compound & case & method & remark & frozen-atom removal energy (to take neutral SiHCl2 far away with every atom frozen) [eV] \\
\hline
(110) face of silicon with every top atom singly terminated by hydrogen and a subsequent HCl loading of 1.6 nm⁻² & recoil ejection of SiHCl2 from the surface, T = 0 K, supercell area 1.25 nm², outward normal recoil of the whole SiHCl$_2$ species, with its Si atom 1.09 Å deeper than the topmost atom and 1 Si–Si bond to the surface & r2SCAN+rVV10 on r2SCAN geometries & the same calculation in r2SCAN missed its lab check on differences between elements' cohesive energies & 3.06 \\